Calculated properties

K₃NbSe₂Te₂ (Fmm2, #42), (110) face, 8.1 Å thick by r²SCAN+D3(BJ) => conduction band minimum below the vacuum level 3.60 eV
ordered WSSe₀.₅Te₀.₅ (Cm, #8) by rev-vdW-DF2 => V/N 20.5 Å3/atom
α-Y₂NCl₃, S_Cl center (3-fold site), 1/12 substitution by mBEEF => net μ_spin per cell 1.001 μ_B, largest local spin magnetic moment μ_spin 0.520 μ_B
Ba2YMoO6 (Fm-3m), La substituting for Y, 1 in 4 by DFT (r2SCAN) => substitution energy E_sub 1.46 eV
VNi₂Zn (P4/mmm, #123), Al_Zn center, 1/8 substitution by OFR2 => N(E) within ~0.4 eV of EF 0.721 states/eV per atom
Cu₄GaTe₅ (R3m, #160), (112̄0) face, 8.3 Å thick by r²SCAN+SOC => work function Φ 5.10 eV
Mn₂InTaO₆ (R3, #146), neutral Mn_In center, 40-site supercell, all Δμ = 0 relative to the elemental phases by DFT (r2SCAN) (remark: doubtful: the run may have ended in a false, metastable or unconverged electronic or spin state) => E_f -0.20 eV
Ti₄VGe₃ (I4/mcm, #140), (101) face, 8.8 Å thick by DFT (LDA) => work function Φ 3.95 eV